When Au₂ZrTiO₅ (space group P1̄, triclinic) is calculated with r2SCAN+U, the net moment is 0.00 μB per atom.
When BiCu₃SnS₄ (space group P3m1, trigonal) is calculated with r2SCAN+rVV10, the net moment is 0.00 μB per atom.
We ran r2SCAN on ThFeCH (space group Pmmm, orthorhombic) and found that its net moment is 0.00 μB per atom.
We ran r2SCAN on In₂AlN₂ (space group P1, triclinic) and found that its net moment is 0.00 μB per atom.
We ran r2SCAN+rVV10 on Ag5SbPON (space group P1) and found that its net moment is 0.00 μB per atom.
We ran r2SCAN+rVV10 on CoIr₂S₅ (space group C2/m, monoclinic) and found that its net moment is 0.00 μB per atom.
When MoRe7Fe4 (space group R3m) is calculated with r2SCAN, the net moment is 0.00 μB per atom.
When TiAu4 (space group Pnma) is calculated with r2SCAN, the net moment is 0.00 μB per atom.
We ran r2SCAN on Ba₂V₂Se₅ (space group P1̄, triclinic) (remark: the magnetic order is undecided) and found that its net moment is 0.00 μB per atom.
We ran r2SCAN+rVV10 on CsFeSe₂ (space group C2/c, monoclinic) and found that its net moment is 0.00 μB per atom.
When AlSi3N5 (space group P21/m) is calculated with r2SCAN, the net moment is 0.00 μB per atom.
When Cu₂NiIn (space group Fm3̄m, cubic) is calculated with r2SCAN, the net moment is 0.00 μB per atom.
We ran r2SCAN+rVV10 on Mg₁₀MnBi₆Te₂ (space group Pm, monoclinic) and found that its net moment is 0.00 μB per atom.
We ran r2SCAN on BaCuZnF₇ (space group P2₁/c, monoclinic) and found that its net moment is 0.00 μB per atom.
When MgMoF₈ (space group P2₁, monoclinic) is calculated with r2SCAN+rVV10, the net moment is 0.00 μB per atom.
We ran r2SCAN on Mn₄Ir₃Al (space group I4̄m2, tetragonal) and found that its net moment is 0.00 μB per atom.
We ran r2SCAN on VCrGe2 (space group Fm-3m) and found that its net moment is 0.17 μB per atom.
We ran r2SCAN+U+rVV10 on Co₂Sb₂O₅ (space group P1̄, triclinic) and found that its net moment is 0.00 μB per atom.
When Mo₃N₄ (space group P2₁/c, monoclinic) is calculated with r2SCAN, the net moment is 0.00 μB per atom.
When Fe₂Al₃Si (space group Fd3̄m, cubic) is calculated with r2SCAN, the net moment is 0.00 μB per atom.
We ran r2SCAN on MgSe (magnesium selenide) (space group P6̄2m, hexagonal) and found that its net moment is 0.00 μB per atom.
We ran r2SCAN+rVV10 on Rh₅V₃O₁₆ (space group Cmmm, orthorhombic) (remark: the magnetic order is undecided) and found that its net moment is 0.03 μB per atom.
When MoNiSi (space group Pnma, orthorhombic) is calculated with r2SCAN, the net moment is 0.00 μB per atom.
When Be19SiN10S2 (space group P63/mmc) is calculated with r2SCAN, the net moment is 0.00 μB per atom.
When RhNbO₄ (space group P2₁, monoclinic) is calculated with r2SCAN, the net moment is 0.00 μB per atom.
We ran r2SCAN on RhSCl (space group P63mc) and found that its net moment is 0.00 μB per atom.
We ran r2SCAN+rVV10 on MoP₂ (molybdenum diphosphide) (space group P6₃/mmc, hexagonal) and found that its net moment is 0.00 μB per atom.
When AlHf₂O₃ (space group P2₁/c, monoclinic) is calculated with r2SCAN, the net moment is 0.00 μB per atom.
When Cu16Fe6O17 (space group C2) is calculated with HSE06, the net moment is 0.00 μB per atom.
We ran r2SCAN on InGa₂AlO₆ (space group Pmma, orthorhombic) and found that its net moment is 0.00 μB per atom.
We ran r2SCAN+rVV10 on Ti₂SnO₅ (space group P2₁, monoclinic) and found that its net moment is 0.00 μB per atom.
When Y₂MoO₅ (space group P4/m, tetragonal) is calculated with HSE06, the net moment is 0.00 μB per atom.